Sc2O3 model cluster ScF2(H2O)-OSc(OH)2(H2O) at the second transition state of its scandium–oxygen bond scission by H3PO4 in aqueous medium, 3 further explicit waters, etchant at 1 mol/L, a path on which the metal first binds the new group; at this point: H transfer
functional: ωB97M-V/SMD//B3LYP-D4
Wiberg bond index of the Sc–O bond to the leaving group: 0.28
IAO charge on the central Sc atom: 1.42 e
IAO charge on the leaving O: -0.79 e